RPBE predicts that Si_2O≡Si dangling bond near the interface in Si(001)/SiO2/HfO2 (0.6 Å into the Si from interface 1, the upper (001) face of Si against SiO2, total charge 0, reaction: Si-H + H2O → Si-OH + H2) (remark: one path at one site in one model; r2SCAN's zero-point terms may not suit the hybrids; not checked against measurements) has a transition-state energy relative to the isolated neutral passivated site and gas-phase H2O of 2.12 eV.
DFT-HSE06 gives three-coordinated Si bonded to one Ge, one O and one Si near the interface of HfO2/SiO2 on Si0.5Ge0.5(001) biaxially strained to Si (0.4 Å into the Si0.5Ge0.5 from interface 4, the lower (001) face of Si0.5Ge0.5 against SiO2, total charge 0, reaction: Si-H + H2O → Si-OH + H2) (remark: one path at one site in one model; not checked against measurements) a transition-state energy relative to the isolated neutral passivated site and gas-phase H2O of 1.23 eV.
HISS gives an As_2O≡Ga• centre near the interface of Al2O3 on cation-terminated In0.5Ga0.5As(001) (0.5 Å into the In0.5Ga0.5As from interface 2, the lower cation-terminated (001) face of In0.5Ga0.5As against Al2O3, total charge 0, reaction: Ga-F + H2O → Ga-OH + HF) (remark: one path at one site in one model; an end point may not be fully relaxed; more than one step, with one saddle converged; not checked against measurements) a transition-state energy relative to the isolated neutral passivated site and gas-phase H2O of 0.88 eV.
DFT-HSE06 gives a Si dangling bond (backed by three Si, a centre of the Pb family) near the interface of SiO2 on Si0.75Ge0.25(110) strained to the silicon lattice (0.7 Å into the Si0.75Ge0.25 from interface 2, total charge 0, reaction: Si-H + H2O → Si-OH + H2) (remark: one path at one site in one model; the bonds that change differ from those named; not checked against measurements) a transition-state energy relative to the isolated neutral passivated site and gas-phase H2O of 1.94 eV.